When SnW3 (space group Pm-3n) is calculated with PET-OMAD-S (machine-learned potential), the VRH shear modulus G is 109.6 GPa, the Young's modulus (Voigt–Reuss–Hill average) is 286.2 GPa, the second-order elastic constant C11 is 468.1 GPa, the second-order elastic constant C12 is 135.0 GPa, the second-order elastic constant C44 is 82.28 GPa and the polycrystalline Poisson's ratio ν (Hill average) is 0.306. When CBrN (space group Pmmn) (in the CIN lattice) is calculated with LDA, the calculated E_gap is 5.16 eV.